Calculated properties

With transition-state theory on optB88-vdW//r²SCAN+rVV10, we obtain for the reaction Ru(tmm)(CO)3 → Ru(tmm)(CO)2* + CO* (Ru(tmm)(CO)3 = tricarbonyl(trimethylenemethane)ruthenium) at a full inhibitor layer of 1-octanethiol (bound by OctSH → C8H17S* + ½ H2; 6.1 per nm²), less one molecule per cell, on clean Cu(111) (supercell area 1.48 nm², p_gas = 10 Pa) (remark: not checked against measurements; a higher saddle may lie on the way; an unconfirmed saddle; the inhibitors move aside, over an unknown barrier; with estimated vibrations) a lg(k/s⁻¹) for the reaction starting from the adsorbed state, 250 °C of -20.5. With transition-state theory on rev-vdW-DF2//r²SCAN+rVV10, we obtain for the reaction [C2H6N]* + HfCp(OMe)3 → OMe* + [C2H6N]Hf(C5H5)(OMe)2 (HfCp(OMe)3 = (cyclopentadienyl)trimethoxohafnium) at a full inhibitor layer of bis(dimethylamino)dimethylsilane (bound by SiMe2(NMe2)2 → SiC4H12N* + C2H6N*; 1.3 per nm²) on clean W(110) (supercell area 1.48 nm², p_gas = 10 Pa) (remark: not checked against measurements; a structure isn't fully relaxed; from a constrained structure, not a true saddle; with estimated vibrations) a lg(k/s⁻¹) for the reaction starting from the adsorbed state, 250 °C of -8.7.